First-principles data

- β-silicon nitride, Ce dopant on a Si site: r²SCAN (remark: this charge state isn't settled) Bader charge of the Ce atom in charge state +2 2.14 e
- CaAuAl (space group Pnma), r2SCAN structure, axes b < a < c: r²SCAN ⟨vF⟩ 6.71 ×10⁵ m/s
- O vacancy at the 180° domain wall on (010) in polar orthorhombic (Pca2₁) Hf0.5Zr0.5O2, one defect of charge +2 per 53 Å² of wall, located at (0.25, 0.75, 0.25) of the non-polar parent cell, 3-coordinate oxygen site, cation species alternating plane by plane along c, tetragonal pattern conserved, polar layers in registry: HSE06 on r2SCAN+rVV10 geometries (remark: not checked against measurements; uncorrected for its images' field, which can attract the wall) magnitude of the defect energy difference between the two domains 0.001 eV
- clean NiSi(010) slab (Miller indices referred to the Pnma cell with b shortest), N atom (bonded to 2 Si and 2 Ni of the surface) of reacted NF3 (split into N (on Ni and Si) and 3 × F (on Si)), surface concentration Γ = 0.89 nm⁻²: PBEsol ΔSCF on r2SCAN+rVV10 geometries (remark: not checked against measurements; the thin slab distorts; the surface is metastable, as it has a lower form; other products may be lower) N 1s binding energy shift relative to N bonded to 3 F in gas-phase NF3, with the work function of the adsorbate-free surface added -12.32 eV